First-principles data

Calculations on HfV5 in P-3m1 with HSE06 yield an electronic DOS in a window of about ±0.2 eV centered on the Fermi energy of 0.986 states/eV per atom.
With PBEsol, we obtain for CaCd2La in Fm-3m an electronic DOS in a window of about ±0.2 eV centered on the Fermi energy of 0.715 states/eV per atom, a ⟨v$_F$⟩ of 4.539 10⁵ m/s, a G$_{Hill}$ of 23.10 GPa, a polycrystalline Young's modulus (Hill) of 59.26 GPa, an elastic stiffness coefficient c$_{11}$ of 63.43 GPa and an elastic stiffness coefficient c$_{12}$ of 36.52 GPa.
Calculations on GaTi$_5$ in Cmmm (uniaxial [001] strain of +2%) with HISS yield an electronic DOS in a window of about ±0.2 eV centered on the Fermi energy of 0.875 states/eV per atom.
With r2SCAN+SOC, we obtain for CdCuOS in P4/nmm (-1.5% equibiaxial strain in (100)) an electronic DOS in a window of about ±0.2 eV centered on the Fermi energy of 0.247 states/eV per atom and a mean in-plane stress (negative in compression) of -1.589 GPa.
With optB88-vdW, we obtain for As$_2$AuGe in C2/m (+1.5% biaxial (010) strain at constant perpendicular cell length) an electronic DOS in a window of about ±0.2 eV centered on the Fermi energy of 0.383 states/eV per atom and a ⟨v$_F$⟩ of 8.347 10⁵ m/s.
Calculations on Al$_2$CuV in P4/mmm (at the lattice parameters of VPtAl$_2$) with LDA (VWN) yield an electronic DOS in a window of about ±0.2 eV centered on the Fermi energy of 0.470 states/eV per atom and a ⟨v$_F$⟩ of 3.504 10⁵ m/s.
Calculations on AsZr$_2$ in I4/mmm (4 GPa) with LDA yield an electronic DOS in a window of about ±0.2 eV centered on the Fermi energy of 0.557 states/eV per atom.
Calculations on CaLa$_2$Zn in P4/mmm (-1.6% equibiaxial strain in (100)) with r2SCAN+SOC yield an electronic DOS in a window of about ±0.2 eV centered on the Fermi energy of 1.045 states/eV per atom, an energy difference ΔE with respect to the unstrained lattice of 2.048 meV per atom and a mean in-plane stress (negative in compression) of -0.618 GPa.